Calculations on Bi1 Cl2 K1 O4 S1 (space group P212121) with r²SCAN yield an average Bader volume of K of 21.3 Å3, an average Bader volume of Bi of 19.5 Å3, an average Bader volume of S of 3.5 Å3, an average Bader volume of Cl of 33.3 Å3 and an average Bader volume of O of 16.1 Å3.
Calculations on C10H28N32O8 (space group P-1) with r2SCAN+rVV10 yield an average volume per atom of 8.5 Å³ per atom.
Calculations on Ti4InSnN2 (space group P-6m2) with r²SCAN yield an average interband ε₂ between 800 and 2500 nm of 34.
With r2SCAN + SOC, we obtain for PbCN2 (space group Pnma) a spin splitting of the valence band of 0.00 meV, a valence-band linear Rashba/Dresselhaus spin-splitting coefficient of 0.00 eV Å, an energy separation of the spin-split conduction bands of 0.00 meV and a spin-splitting strength α in the conduction band of 0.00 eV Å.
Calculations on chlorothionite (K2Cu(SO4)Cl2) with r²SCAN yield a m(Cu) of 0.62 Bohr magnetons.
Calculations on C14H8N4S2 (space group P21/c) with r2SCAN+rVV10 yield a sulfur 3p occupation number per atom of 3.8 and an occupied S 3p band centre relative to the VBM of -4.10 eV.
Calculations on Ho3Pd4Ge4 (holmium palladium germanide) (space group Immm) with r²SCAN yield a principal component of the electric field gradient at the palladium site of -4.35 ×10²¹ V/m², a quadrupole asymmetry parameter for palladium of 0.22, an absolute value of eQV_zz/h at the palladium nucleus of 69.4 MHz and a position of the highest-frequency peak in the palladium NQR spectrum of 20.6 MHz.
Calculations on KBeAs (potassium beryllium arsenide) (space group P-6m2) with r²SCAN yield a bulk modulus B_0 of 43 GPa.
With r2SCAN+rVV10, we obtain for C14H12ClNO3 (space group P-1) an energy spacing of the two uppermost valence bands of 0.01 eV.
Calculations on NaInThBr6 (space group P-31c) with r2SCAN+rVV10 yield an average volume per atom of 36.2 Å³ per atom.
Calculations on Ca2NiCoN2 (calcium nickel cobalt nitride) (space group Pmmm) with HSE yield a calculated bandgap energy of 0.78 eV.
Calculations on KNO2 (space group P21/c) with r²SCAN yield an effective mass of electrons of 7.30 mₑ.
Calculations on barium monoferrite (space group Cmc21) with r2SCAN+U shifted to the HSE06 gap yield a zero-frequency electronic refractive index of 1.95, an electronic dielectric constant of 3.81, a RI at 589 nm of 2.01, a zero-frequency electronic birefringence Δn(0) of 0.013, a double refraction for 589 nm light of 0.014 and an Abbe value of 22.
Calculations on Mg2Rh5B4 (space group Fmmm) with r²SCAN yield a CIE 1976 lightness of 74, a CIELAB a* of 4, a color parameter b* of 2 and a C*_ab of 4.
Calculations on Cs3NbH8 (space group Cm) with r²SCAN yield a nearest-neighbour bond length d(Nb–H) of 1.82 Å and a nearest-neighbour bond length d(Cs–H) of 2.94 Å.
With r²SCAN, we obtain for La7Pd2Ag2 (space group Imm2) a heat of formation of -0.38 eV per atom.
Calculations on BaSrAs4 (barium strontium arsenide) (space group Pm) with r2SCAN+rVV10 yield a rigidity modulus of 21.8 GPa, a modulus of elasticity of 56.5 GPa, a transverse contraction ratio of 0.30, a D_calc of 5.36 g/cc, a bulk modulus −V(∂P/∂V) of 45.3 GPa and an A^U of 1.7.
Calculations on the Mössbauer signal from 99Ru nuclei in Ru6Al5As (ruthenium aluminum arsenide) (space group Immm) with r²SCAN yield a mean IS (vs. metallic Ru) of -0.46 mm/s.
With r2SCAN+rVV10, we obtain for TlScSe2 (space group P63/mmc) a principal component of the electric field gradient at the selenium site of 2.82 ×10²¹ V/m² and a quadrupole asymmetry parameter for selenium of 0.00.
With r²SCAN, we obtain for La2Ir4AuSb3 (lanthanum iridium gold antimonide) (space group P-4m2) a g(E_F) of 0.31 per eV per atom.
With r²SCAN, we obtain for SrLaGa (space group Pnma) a Fermi-level DOS projected onto Sr 4d orbitals (per eV per Sr atom) of 0.051, a Fermi-level DOS projected onto La 5d orbitals (per eV per La atom) of 0.13, a Fermi-level DOS projected onto La 4f orbitals (per eV per La atom) of 0.008, a Fermi-level DOS projected onto Ga 4s orbitals (per eV per Ga atom) of 0.001 and a Fermi-level DOS projected onto Ga 4p orbitals (per eV per Ga atom) of 0.038.
Calculations on Cu2ZnOsO6 (space group C2/c) with r2SCAN+U yield a principal component of the electric field gradient at the copper site of -4.07 ×10²¹ V/m², a quadrupole asymmetry parameter for copper of 0.13, an absolute value of eQV_zz/h at the copper nucleus of 21.7 MHz, a position of the highest-frequency peak in the copper NQR spectrum of 10.9 MHz, a principal component of the electric field gradient at the zinc site of -5.04 ×10²¹ V/m² and a quadrupole asymmetry parameter for zinc of 0.52.
With r²SCAN, we obtain for zinc aluminum sulfide (space group P-42m) a heat of formation of -1.19 eV per atom.
Calculations on Mg14ZnAl (space group P-6m2) with r²SCAN yield a rigidity modulus of 23.1 GPa, a modulus of elasticity of 58.9 GPa, a transverse contraction ratio of 0.27, a D_calc of 2.10 g/cc, a bulk modulus −V(∂P/∂V) of 43.0 GPa and an A^U of 0.10.
With r2SCAN shifted to the HSE06 gap, we obtain for Ag2BiO3 (silver bismuth oxide) (space group Pnn2) a zero-frequency electronic refractive index of 2.73, an electronic dielectric constant of 7.47, a RI at 589 nm of 2.98, a zero-frequency electronic birefringence Δn(0) of 0.131, a double refraction for 589 nm light of 0.752 and a photon energy hν at the 1 per micron onset of direct absorption of 1.64 eV.
Calculations on Sr4ZnTi3O12 (space group Im-3m) with HSE yield a maximum magnitude of the atomic-sphere moment μ(O) of 0.23 Bohr magnetons and a maximum magnitude of the atomic-sphere moment μ(Zn) of 0.16 Bohr magnetons.
With r²SCAN, we obtain for La2IrIn8 intermetallic (space group P4/mmm) a ρλ figure of merit along the worst transport axis of 35.4 ×10⁻¹⁶ Ω m².
With r²SCAN, we obtain for Zr5Ga2Se2 (zirconium gallium selenide) (space group Cmce) an average Bader volume of Zr of 16.4 Å3, an average Bader volume of Ga of 22.0 Å3 and an average Bader volume of Se of 25.5 Å3.
With r2SCAN+rVV10, we obtain for Cu2SiTe3 (space group Fdd2) an average Bader volume of Cu of 16.6 Å3, an average Bader volume of Si of 17.7 Å3 and an average Bader volume of Te of 34.2 Å3.
Calculations on As1 La1 Se1 (space group Pnma) with r2SCAN+rVV10 yield a lanthanum 5d occupation number per atom of 1.9, a lanthanum 4f occupation number per atom of 0.2, an E_F-referenced center of mass of the occupied La 4f partial DOS of -1.59 eV, an arsenic 4s occupation number per atom of 1.7, an E_F-referenced center of mass of the occupied As 4s partial DOS of -10.31 eV and an arsenic 4p occupation number per atom of 3.4.
With HSE, we obtain for CaY2O4 (space group Cmcm) a calculated smallest direct gap of 4.85 eV and a calculated band gap including spin-orbit coupling of 4.72 eV.
With r²SCAN, we obtain for Pd7Al2Si2 (palladium aluminum silicide) (space group Imm2) a g(E_F) of 0.22 per eV per atom.